According to harmonic transition-state theory on rev-vdW-DF2, SiH3N(CH3)2(ads) → N(CH3)2(ads) + SiH3(ads) on the Si-terminated (111) surface of CoSi2 at a CO precoverage of 3.6 nm⁻² (lateral cell area: 1.12 nm²) (remark: this method missed its lab check on clean surfaces' barriers; a lower path may have been missed; any barrier to entering the layer is left out; may be too fast, as any rise to the separated fragments isn't counted) has a log10 γ (reaction probability per gas-phase collision with the surface, no blocking by the layer, 300 °C) of -4.0.

At the harmonic transition-state theory on rev-vdW-DF2 level, CH3CH(CH3)OH* → CH3CH(CH3)O* + H* on Ru(0001) precovered with 9.8 O/nm² (lateral cell area: 1.02 nm²) (remark: this method missed its lab check on clean surfaces' barriers; any barrier to entering the layer is left out; may be too fast, as any rise to the separated fragments isn't counted) shows a log10 γ (reaction probability per gas-phase collision with the surface, no blocking by the layer, 300 °C) of -3.2.